{"formula": "Y3Sn2Ge2", "sg": "No. 63", "xc": "BLYP", "DOS near EF (about ±0.4 eV) [states/eV per atom]": 0.391}